Relaxed structures from a DFT study of interstitial O at the threading mixed (a+c) dislocation in GaN (P63mc)

They can include metastable forms and reference structures, such as a clean host or a free molecule. Learned potentials proposed many of the starting structures, and made any amorphous part.

The defect in the dipole's cell (Ga336N336O, charge -1, net moment 1 μB), relaxed in r2SCAN:
673
Lattice="19.2073 -19.3712 2.4399 18.9034 19.3712 -3.2153 0 0 10.3674" pbc="T T T"
N 17.006 11.964 -1.813
N 23.346 12.018 -1.814
N 20.195 11.987 -1.746
N 15.62 14.788 -1.718
Ga 28.003 7.498 -1.626
N 18.792 14.759 -1.623
N 21.952 14.775 -1.631
Ga 13.721 10.095 -1.463
Ga 26.44 10.194 -1.434
N 20.657 17.543 -1.416
N 17.5 17.553 -1.411
Ga 15.308 7.267 -1.342
Ga 24.886 7.464 -1.275
Ga 16.916 10.098 -1.23
Ga 23.296 10.182 -1.21
Ga 15.402 12.908 -1.228
Ga 24.945 12.937 -1.211
Ga 18.549 7.347 -1.131
Ga 21.743 7.409 -1.111
Ga 20.122 10.139 -1.143
Ga 18.607 12.894 -1.093
Ga 21.79 12.921 -1.089
Ga 23.475 4.694 -0.988
Ga 20.322 4.623 -0.925
Ga 17.22 15.679 -0.947
Ga 20.395 15.679 -0.917
Ga 28.907 1.389 -0.685
Ga 22.302 1.889 -0.654
Ga 25.442 2.034 -0.722
Ga 19.103 18.452 -0.696
Ga 35.361 0.959 -0.631
Ga 32.209 1.123 -0.572
Ga 19.144 1.831 -0.629
N 32.544 4.755 -0.541
Ga 27.28 -0.67 -0.398
Ga 24.232 -0.846 -0.343
N 7.078 4.647 -0.261
Ga 34.124 3.745 -0.204
Ga 12.856 0.539 -0.125
N 10.357 4.575 -0.086
Ga 9.888 0.848 0.035
Ga 6.738 0.923 0.045
N 8.859 7.394 -0.021
Ga 26.27 -3.619 0.075
Ga 3.575 0.93 0.057
N 29.473 4.825 0.078
Ga 31.027 3.783 0.157
N 10.526 10.184 0.183
Ga 16.801 -3.791 0.298
Ga 5.439 3.705 0.274
Ga 8.653 3.67 0.349
N 12.121 7.31 0.274
N 27.957 7.496 0.313
Ga 28.056 -6.343 0.443
N 13.735 4.397 0.44
N 31.756 -4.648 0.524
Ga 7.203 6.473 0.481
N 13.738 10.14 0.509
N 26.396 10.208 0.509
Ga 30.013 -3.737 0.625
Ga 11.93 3.576 0.58
N 15.333 7.267 0.63
N 12.212 -4.754 0.688
N 26.571 4.673 0.687
Ga 10.424 6.412 0.682
Ga 29.583 6.588 0.723
N 24.877 7.433 0.671
N 16.924 10.112 0.734
N 23.274 10.184 0.74
N 15.388 12.94 0.739
N 24.896 12.967 0.737
Ga 15.404 -6.578 0.793
N 18.562 7.332 0.831
N 21.747 7.39 0.842
N 20.115 10.143 0.813
N 17.122 4.503 0.934
Ga 12.084 9.192 0.943
N 18.585 12.917 0.865
N 21.757 12.942 0.864
Ga 31.415 -6.471 0.962
N 33.561 -1.748 1.015
N 20.349 4.589 1.034
N 23.499 4.64 0.963
Ga 28.009 9.284 0.97
N 17.153 15.716 1.014
N 20.341 15.713 1.038
Ga 28.172 3.725 1.144
Ga 13.675 6.284 1.06
N 7.552 -7.353 1.189
N 9.235 -4.645 1.236
Ga 13.854 -4.052 1.152
N 30.509 -1.638 1.176
N 25.51 1.88 1.244
N 28.764 1.859 1.171
Ga 26.499 6.525 1.189
Ga 15.29 9.156 1.246
Ga 13.719 12.015 1.205
Ga 12.281 -6.57 1.284
N 35.359 0.989 1.329
N 19.168 1.786 1.33
N 22.334 1.845 1.306
Ga 24.879 9.259 1.282
N 19.051 18.495 1.257
Ga 10.688 -9.219 1.419
Ga 33.245 -3.637 1.381
N 32.181 1.111 1.362
N 16.011 1.646 1.353
Ga 16.955 6.395 1.422
Ga 18.519 9.198 1.423
Ga 21.719 9.236 1.437
Ga 16.953 11.972 1.406
Ga 23.348 12.004 1.42
N 6.174 -4.585 1.479
Ga 20.188 6.456 1.538
Ga 23.364 6.495 1.468
Ga 20.171 11.982 1.482
Ga 15.472 14.78 1.496
N 11.211 -1.971 1.55
N 24.254 -0.914 1.616
N 27.403 -0.884 1.553
Ga 15.585 3.518 1.584
Ga 25.12 3.745 1.608
Ga 18.726 14.745 1.6
Ga 21.919 14.757 1.599
Ga 9.169 -6.486 1.735
N 8.069 -1.832 1.675
N 14.772 -1.354 1.698
N 17.908 -1.05 1.716
N 21.086 -0.956 1.656
Ga 18.803 3.656 1.739
Ga 21.989 3.71 1.742
N 34.099 3.779 1.731
Ga 10.839 -3.811 1.822
N 4.911 -1.815 1.761
Ga 35.159 -0.898 1.76
N 12.837 0.576 1.805
Ga 17.437 17.53 1.809
Ga 20.613 17.521 1.811
Ga 32.05 -0.787 1.851
N 19.875 -3.744 2.014
N 23.036 -3.702 1.954
N 26.258 -3.684 2.034
N 9.9 0.895 1.987
N 3.598 0.956 2.012
N 6.761 0.955 2
Ga 23.981 0.969 2.023
Ga 27.188 1.027 1.977
N 23.063 -14.719 2.128
Ga 7.779 -3.693 2.116
Ga 17.672 0.838 2.1
Ga 20.812 0.922 2.068
Ga 30.527 1.856 2.12
Ga 33.812 1.912 2.102
N 19.888 -14.721 2.175
N 21.622 -6.482 2.191
N 24.818 -6.458 2.205
N 16.774 -3.877 2.235
Ga 14.659 0.585 2.249
N 5.464 3.732 2.232
N 30.992 3.753 2.171
N 16.757 -14.679 2.326
N 21.619 -11.977 2.265
N 24.819 -11.968 2.273
N 20.084 -9.247 2.343
N 23.264 -9.221 2.276
Ga 4.649 -3.675 2.252
Ga 28.999 -1.846 2.307
N 8.681 3.711 2.312
N 18.454 -11.976 2.392
N 26.478 -9.214 2.368
N 18.472 -6.536 2.352
N 28.048 -6.478 2.403
Ga 19.561 -1.875 2.433
Ga 22.725 -1.825 2.379
Ga 25.885 -1.79 2.367
Ga 12.891 -1.4 2.399
Ga 9.716 -0.993 2.379
N 7.227 6.499 2.442
Ga 19.619 -18.447 2.527
N 29.585 -3.839 2.481
Ga 16.399 -2.03 2.522
Ga 3.361 -0.911 2.497
Ga 6.531 -0.917 2.451
N 11.956 3.605 2.536
N 16.927 -9.259 2.574
Ga 32.592 4.646 2.621
N 10.458 6.439 2.649
Ga 21.465 -15.677 2.721
N 15.308 -11.949 2.668
N 15.34 -6.555 2.731
Ga 21.494 -4.613 2.69
Ga 24.668 -4.576 2.693
Ga 11.567 1.705 2.722
Ga 8.388 1.828 2.734
Ga 2.042 1.853 2.735
Ga 5.213 1.862 2.719
N 29.521 6.569 2.658
Ga 18.317 -15.678 2.809
Ga 18.391 -4.681 2.843
Ga 20.045 -12.919 2.92
Ga 23.211 -12.903 2.86
Ga 21.688 -10.15 2.935
Ga 24.864 -10.127 2.94
N 13.78 -9.234 2.94
Ga 20.086 -7.408 2.939
Ga 23.235 -7.363 2.861
N 31.367 -6.4 2.912
Ga 27.895 -4.603 2.899
N 12.109 9.206 2.916
N 27.961 9.268 2.91
Ga 26.427 -7.35 2.962
N 13.731 -3.771 2.971
Ga 7.094 4.625 2.961
N 13.728 6.303 3.038
Ga 16.906 -12.903 3.111
N 12.18 -11.887 3.069
Ga 18.538 -10.169 3.083
Ga 28.079 -10.118 3.096
N 28.046 3.688 3.145
Ga 10.357 4.539 3.127
N 26.427 6.504 3.131
Ga 16.964 -7.443 3.199
N 12.216 -6.516 3.224
Ga 29.599 4.755 3.232
Ga 8.846 7.392 3.197
N 15.309 9.174 3.216
N 24.846 9.252 3.228
N 13.715 12.078 3.173
Ga 29.673 -7.306 3.27
Ga 15.32 -4.718 3.299
N 33.121 -3.582 3.33
Ga 15.395 -10.159 3.378
N 10.63 -9.192 3.361
N 16.973 6.383 3.386
N 23.32 6.469 3.415
N 18.527 9.2 3.383
N 21.709 9.23 3.388
Ga 10.485 10.215 3.401
N 16.966 11.996 3.372
N 20.181 11.993 3.438
N 23.345 12.011 3.37
Ga 13.775 -12.851 3.456
Ga 31.325 -4.477 3.51
N 15.531 3.525 3.527
N 25.021 3.698 3.543
N 20.171 6.436 3.494
Ga 12.075 7.306 3.483
N 15.486 14.843 3.463
Ga 13.837 -7.445 3.617
Ga 28.017 7.465 3.551
N 18.749 14.77 3.559
N 21.939 14.774 3.552
N 9.107 -6.447 3.678
N 35.105 -0.838 3.714
N 18.756 3.627 3.697
N 21.925 3.668 3.693
Ga 13.763 4.424 3.671
Ga 13.68 10.166 3.712
Ga 26.446 10.18 3.746
Ga 12.254 -10.113 3.774
N 10.741 -3.727 3.758
N 32.072 -0.618 3.77
Ga 15.296 7.291 3.839
N 20.645 17.544 3.766
N 17.474 17.57 3.766
Ga 12.354 -4.721 3.935
N 27.066 1.032 3.911
N 30.318 1.366 3.943
Ga 26.6 4.722 3.892
Ga 24.905 7.438 3.904
Ga 16.901 10.119 3.95
N 17.617 0.795 4.049
N 20.744 0.871 4.02
N 23.891 0.916 3.978
Ga 20.119 10.141 4.039
Ga 23.301 10.172 3.971
Ga 24.945 12.931 3.971
Ga 15.354 12.951 3.957
Ga 10.709 -7.409 4.069
N 7.708 -3.644 4.062
N 33.804 2.047 4.057
Ga 17.078 4.558 4.146
Ga 18.545 7.355 4.051
Ga 21.75 7.403 4.071
Ga 18.589 12.902 4.09
Ga 21.786 12.918 4.094
N 4.59 -3.636 4.202
N 28.846 -1.704 4.196
N 14.618 0.556 4.182
Ga 23.49 4.673 4.193
Ga 17.173 15.7 4.227
N 22.645 -1.879 4.332
N 25.781 -1.829 4.314
Ga 33.453 -1.767 4.256
N 12.834 -1.325 4.335
N 9.655 -0.942 4.339
Ga 20.324 4.623 4.257
Ga 20.378 15.68 4.263
Ga 7.579 -7.371 4.43
N 19.498 -1.932 4.387
N 6.471 -0.87 4.407
Ga 25.434 1.963 4.443
Ga 28.609 2.089 4.364
N 19.634 -18.42 4.484
Ga 9.261 -4.68 4.48
N 16.391 -2.109 4.472
N 3.306 -0.87 4.451
Ga 35.325 0.955 4.548
Ga 22.292 1.885 4.532
Ga 19.095 18.455 4.485
N 21.434 -4.658 4.642
N 24.615 -4.611 4.647
Ga 30.307 -0.572 4.571
Ga 32.186 1.198 4.603
Ga 15.987 1.721 4.575
Ga 19.137 1.833 4.554
N 32.564 4.81 4.581
N 21.483 -15.654 4.675
Ga 6.163 -4.608 4.715
N 11.504 1.787 4.68
N 1.994 1.894 4.689
N 5.17 1.902 4.674
N 8.348 1.876 4.691
N 18.32 -15.653 4.76
N 23.224 -12.883 4.815
N 23.217 -7.379 4.817
N 18.312 -4.738 4.787
N 27.859 -4.538 4.831
Ga 11.156 -2.065 4.783
Ga 27.27 -0.72 4.778
N 20.042 -12.903 4.87
N 21.678 -10.147 4.887
N 24.878 -10.113 4.9
N 20.043 -7.429 4.887
N 26.445 -7.329 4.93
Ga 8.034 -1.872 4.902
Ga 14.742 -1.274 4.936
Ga 17.883 -0.988 4.938
Ga 21.048 -0.913 4.883
Ga 24.19 -0.861 4.852
N 7.078 4.654 4.923
N 18.508 -10.171 5.029
Ga 4.876 -1.841 4.99
Ga 34.116 3.769 4.972
N 16.884 -12.89 5.055
N 28.106 -10.101 5.063
N 16.901 -7.472 5.142
Ga 12.853 0.541 5.06
N 10.355 4.582 5.098
Ga 18.082 -17.518 5.233
N 29.699 -7.271 5.246
N 15.207 -4.808 5.235
Ga 19.856 -3.703 5.246
Ga 22.994 -3.662 5.179
Ga 26.177 -3.611 5.238
Ga 9.885 0.849 5.218
Ga 3.568 0.93 5.24
Ga 6.734 0.924 5.228
N 29.439 4.894 5.178
N 8.863 7.415 5.166
N 15.349 -10.167 5.319
Ga 19.928 -14.758 5.408
Ga 23.094 -14.744 5.358
N 13.733 -12.858 5.394
Ga 21.619 -6.455 5.423
Ga 24.795 -6.413 5.434
Ga 29.391 -3.355 5.401
N 10.537 10.24 5.375
Ga 21.645 -11.988 5.497
Ga 24.83 -11.967 5.5
Ga 23.269 -9.207 5.505
N 31.223 -4.337 5.494
Ga 16.794 -3.794 5.482
Ga 5.438 3.707 5.457
Ga 8.652 3.673 5.533
N 12.118 7.326 5.457
N 27.93 7.529 5.488
Ga 16.804 -14.743 5.564
Ga 18.497 -12.002 5.628
Ga 20.108 -9.242 5.579
Ga 26.471 -9.174 5.592
N 13.767 -7.473 5.557
Ga 18.492 -6.509 5.591
Ga 28.015 -6.328 5.641
Ga 31.108 4.28 5.584
N 13.728 4.404 5.62
N 12.198 -10.127 5.715
Ga 7.208 6.484 5.665
N 13.735 10.161 5.68
N 26.387 10.221 5.689
Ga 16.972 -9.275 5.812
Ga 11.928 3.579 5.763
N 26.509 4.756 5.813
N 15.328 7.275 5.809
N 24.854 7.461 5.847
Ga 15.366 -11.994 5.893
N 12.207 -4.763 5.872
Ga 10.424 6.42 5.865
Ga 29.554 6.664 5.915
N 16.924 10.114 5.914
N 23.265 10.194 5.92
N 15.413 12.953 5.924
N 24.895 12.971 5.919
N 10.645 -7.422 6.008
Ga 15.398 -6.587 5.976
N 18.557 7.334 6.012
N 21.734 7.4 6.022
N 20.111 10.146 5.994
N 18.594 12.918 6.049
N 21.758 12.945 6.046
Ga 31.268 -6.24 6.056
N 17.117 4.506 6.115
N 23.473 4.668 6.139
Ga 12.085 9.208 6.126
Ga 13.836 -9.271 6.18
N 33.5 -1.644 6.215
N 20.34 4.594 6.215
Ga 13.672 6.288 6.243
Ga 28 9.31 6.157
N 17.219 15.729 6.185
N 20.363 15.716 6.217
Ga 12.25 -11.936 6.31
Ga 13.85 -4.061 6.335
N 28.743 2.087 6.318
N 7.553 -7.365 6.372
N 9.232 -4.651 6.42
N 30.425 -1 6.363
N 25.467 1.973 6.393
Ga 28.123 3.935 6.394
Ga 26.468 6.572 6.384
Ga 15.291 9.159 6.424
Ga 13.743 12.021 6.362
N 19.076 18.5 6.438
Ga 12.278 -6.579 6.467
Ga 33.111 -3.515 6.526
N 35.345 1.025 6.507
N 16.008 1.647 6.536
N 19.162 1.789 6.513
N 22.322 1.86 6.489
Ga 24.869 9.278 6.467
Ga 10.686 -9.232 6.6
N 32.174 1.348 6.554
Ga 16.952 6.397 6.604
Ga 23.349 6.515 6.65
Ga 18.519 9.197 6.605
Ga 21.715 9.242 6.619
Ga 16.969 11.965 6.59
Ga 23.348 12.01 6.604
N 6.17 -4.59 6.662
N 11.21 -1.975 6.733
N 27.208 -0.599 6.685
Ga 20.182 6.46 6.721
Ga 20.177 11.981 6.665
Ga 15.588 14.78 6.682
N 21.067 -0.949 6.839
N 24.203 -0.875 6.804
Ga 15.586 3.518 6.771
Ga 25.098 3.812 6.786
Ga 18.764 14.743 6.784
Ga 21.932 14.758 6.783
Ga 9.168 -6.493 6.917
N 4.907 -1.817 6.944
N 8.066 -1.835 6.858
N 14.771 -1.353 6.881
N 17.901 -1.048 6.9
Ga 35.15 -0.863 6.939
Ga 18.799 3.659 6.922
Ga 21.979 3.721 6.925
N 34.104 3.853 6.914
Ga 10.837 -3.814 7.005
Ga 32.057 -0.574 7.036
N 12.834 0.573 6.989
Ga 17.479 17.531 6.998
Ga 20.63 17.521 6.995
N 23.001 -3.688 7.135
N 18.034 -17.466 7.187
N 19.863 -3.741 7.197
N 26.148 -3.609 7.188
N 28.784 -3.112 7.187
N 9.898 0.892 7.17
N 3.595 0.954 7.195
N 6.759 0.952 7.183
Ga 23.979 1.006 7.207
Ga 27.149 1.265 7.184
N 23.063 -14.716 7.313
Ga 7.776 -3.696 7.299
Ga 17.669 0.839 7.284
Ga 20.807 0.928 7.251
Ga 33.84 1.998 7.31
Ga 30.539 2.152 7.344
N 19.884 -14.722 7.358
N 21.622 -11.975 7.449
N 21.623 -6.478 7.376
N 24.821 -6.431 7.394
N 16.769 -3.875 7.419
Ga 4.643 -3.678 7.434
Ga 28.888 -1.195 7.369
Ga 14.656 0.584 7.432
N 5.464 3.731 7.415
N 31 4.032 7.398
N 16.753 -14.675 7.509
N 24.826 -11.953 7.459
N 20.088 -9.245 7.527
N 23.27 -9.212 7.46
N 18.474 -6.533 7.535
Ga 25.861 -1.713 7.52
N 8.681 3.708 7.495
N 18.46 -11.974 7.574
N 26.496 -9.169 7.555
N 28.085 -6.328 7.614
Ga 19.553 -1.873 7.617
Ga 22.706 -1.811 7.563
Ga 12.891 -1.405 7.583
Ga 9.715 -0.996 7.562
Ga 6.529 -0.919 7.634
N 7.229 6.498 7.625
Ga 19.602 -18.449 7.71
Ga 16.396 -2.028 7.706
Ga 3.357 -0.913 7.679
N 11.956 3.6 7.719
N 15.332 -11.924 7.837
N 16.934 -9.251 7.754
N 10.458 6.433 7.831
N 29.515 6.643 7.846
Ga 21.463 -15.677 7.904
N 15.34 -6.552 7.915
Ga 21.48 -4.609 7.875
Ga 24.636 -4.545 7.881
Ga 11.566 1.702 7.904
Ga 8.387 1.825 7.917
Ga 2.041 1.854 7.918
Ga 5.212 1.861 7.902
Ga 32.666 4.738 7.907
Ga 18.312 -15.679 7.991
Ga 23.216 -12.897 8.043
Ga 23.243 -7.354 8.045
Ga 18.386 -4.679 8.026
Ga 20.048 -12.918 8.103
Ga 21.694 -10.146 8.119
Ga 24.878 -10.105 8.123
N 13.783 -9.228 8.121
Ga 20.088 -7.407 8.122
Ga 26.459 -7.289 8.142
N 31.409 -6.254 8.059
Ga 27.872 -4.435 8.14
Ga 7.094 4.623 8.143
N 12.125 9.184 8.098
N 27.955 9.299 8.095
N 13.729 -3.769 8.151
N 27.983 3.887 8.249
N 13.733 6.29 8.221
Ga 16.916 -12.896 8.292
N 12.184 -11.872 8.254
Ga 18.543 -10.166 8.265
Ga 28.091 -10.089 8.28
Ga 10.357 4.534 8.309
N 26.399 6.561 8.326
N 13.817 11.954 8.333
Ga 16.967 -7.437 8.382
Ga 29.72 -7.226 8.449
N 12.216 -6.514 8.407
Ga 8.847 7.387 8.379
N 15.34 9.131 8.395
N 24.837 9.275 8.413
N 10.627 -9.183 8.542
Ga 15.319 -4.714 8.482
N 33.3 -3.533 8.489
Ga 29.525 4.844 8.512
Ga 13.82 -12.773 8.638
Ga 15.407 -10.137 8.56
N 16.983 6.369 8.569
N 23.307 6.487 8.599
N 18.539 9.187 8.566
N 21.709 9.234 8.572
Ga 10.497 10.193 8.577
N 15.535 3.52 8.713
N 25.003 3.756 8.731
N 20.171 6.434 8.677
Ga 12.078 7.289 8.666
Ga 13.839 -7.438 8.8
N 9.105 -6.443 8.861
N 10.741 -3.727 8.941
N 35.167 -0.818 8.89
N 18.758 3.622 8.881
N 21.921 3.674 8.878
Ga 13.765 4.415 8.856
Ga 12.256 -10.091 8.96
Ga 31.719 -4.508 8.963
N 32.126 -0.609 8.962
Ga 12.354 -4.718 9.119
O 30.384 -3.2 9.144
N 27.034 1.179 9.126
Ga 26.587 4.765 9.098
N 7.711 -3.643 9.244
N 29 -0.53 9.151
N 17.622 0.795 9.234
N 20.753 0.873 9.205
N 23.914 0.945 9.165
Ga 10.709 -7.402 9.254
N 33.839 2.022 9.258
N 30.64 2.133 9.328
Ga 17.083 4.551 9.332
N 4.597 -3.634 9.384
Ga 33.558 -1.752 9.43
N 14.62 0.555 9.366
N 22.679 -1.866 9.52
N 25.856 -1.815 9.489
N 12.837 -1.327 9.52
N 9.657 -0.942 9.522
Ga 7.576 -7.362 9.615
N 19.513 -1.928 9.573
N 3.316 -0.869 9.633
N 6.476 -0.87 9.589
N 19.629 -18.417 9.665
Ga 9.262 -4.678 9.664
N 16.398 -2.106 9.656
Ga 30.544 -1.383 9.684
N 21.455 -4.647 9.828
N 24.666 -4.588 9.845
Ga 15.991 1.718 9.76
N 21.484 -15.653 9.858
N 18.325 -15.643 9.941
Ga 6.167 -4.606 9.899
N 11.506 1.785 9.863
N 2.005 1.895 9.871
N 5.174 1.901 9.857
N 8.351 1.874 9.874
N 23.228 -12.881 9.998
N 23.232 -7.37 10
N 18.322 -4.732 9.971
Ga 11.158 -2.065 9.967
N 20.047 -12.898 10.053
N 21.685 -10.142 10.07
N 24.885 -10.108 10.081
N 20.053 -7.422 10.07
N 26.473 -7.322 10.103
N 28.002 -4.485 10.091
Ga 8.038 -1.871 10.085
Ga 14.747 -1.274 10.12
Ga 17.892 -0.987 10.123
Ga 21.067 -0.91 10.067
N 16.895 -12.865 10.237
N 18.516 -10.16 10.211
N 28.114 -10.104 10.245
Ga 4.883 -1.84 10.173
N 16.908 -7.461 10.324
Ga 18.085 -17.507 10.415
N 29.769 -7.282 10.423
N 15.211 -4.8 10.418
Ga 19.869 -3.7 10.431
Ga 23.025 -3.654 10.365
Ga 23.095 -14.743 10.54
N 15.36 -10.143 10.501
Ga 19.934 -14.753 10.592
N 13.758 -12.799 10.577
Ga 21.63 -6.449 10.606
Ga 24.817 -6.409 10.613
Ga 16.824 -14.714 10.749
Ga 21.65 -11.984 10.681
Ga 24.833 -11.966 10.681
Ga 23.276 -9.202 10.688
N 13.772 -7.46 10.739
Ga 18.508 -11.99 10.814
Ga 20.115 -9.235 10.763
Ga 26.479 -9.173 10.773
Ga 18.501 -6.503 10.775
N 12.204 -10.098 10.897
Ga 16.983 -9.261 10.999
Ga 15.389 -11.959 11.094
N 10.647 -7.41 11.192
Ga 13.843 -9.255 11.367
Ga 12.256 -11.903 11.498
N 18.058 -17.46 12.369
